Q: What does LAK on r2SCAN geometries give for InAs (F-43m) with Ge on 3.12% of the As sites (5.6×10²⁰ cm⁻³) (periodic array of neutral dopants, at the undoped r2SCAN+rVV10 lattice, no spin-orbit coupling) (remark: not checked against measurements)?
A: The rigid-band E_V − E_F of the undoped host at the same hole density is 0.176 eV and the Fermi-level density of states N(E_F) for the same number of holes in rigid host bands is 4.9e+21 per eV per cm³.

Q: What does r2SCAN+rVV10 give for interstitial Mo (Moᵢ) in α-SnO in P4/nmm, no. 129 (remark: the spin is unsure; a lower state may be missing)?
A: The unpaired electron count at charge 0 is 2 and the on-site magnetic moment of Mo in the 0 charge state, integrated over the PAW sphere is 2.09 μ_B.